DFT results

When Cl in place of Sc at the Σ = 3 (112) symmetric tilt grain boundary (tilt axis [1-10]) in L1_2 Al3Sc (1 solute atom per 1.64 nm²) is calculated with PBEsol (remark: not checked against measurements), the lowest segregation energy, referenced to a substitutional site in bulk Al3Sc (negative values favour segregation) is -1.60 eV.